Computed values

Crystal & Space group & Theory & Volume per atom [A^3/atom] \\
\hline
Hf2ReCu & Fm-3m & r2SCAN meta-GGA & 17.1 \\